Co2NiSi3, thin film exposing the (11-20) face, roughly 8 Å in thickness, corresponding to a {110} face of the cubic parent by HSE03+SOC => E_vac − E_F 4.9 eV
IrCu3 in R-3m, (11-20) surface, 3.9 Å thick film by DFT (PBEsol) => calculated VBM–CBM gap 0.0 eV
LaAl3O6 in C2/c by HSE06 hybrid DFT => calculated E_g^dir 5.793 eV
MgCd3STe3 in P3m1 by DFT (PBEsol) => electron effective mass 0.10 m_e
Sc2SiTe in R-3m, (10-10) surface, 6.8 Å film by r2SCAN+SOC => E_vac − E_F 3.1 eV
KLaFe2O6 in P4/mmm, K_La^×, 40-atom supercell, referenced to the pure elements by MS1 (remark: doubtful: it includes the strain energy of another functional's geometry) => defect formation energy 7.4 eV
Co2AuAgSn4 in P2/m, neutral Ag vacancy, 32-atom cell by HSE06 hybrid DFT => density of states within about 0.4 eV of the Fermi energy 0.450 states/eV per atom
In4Ga3AlN8 in Cmm2, As_N (next to 3 Ga and 1 In), 1-in-16 replacement by DFT (PBEsol) => substitution energy E_sub 2.1 eV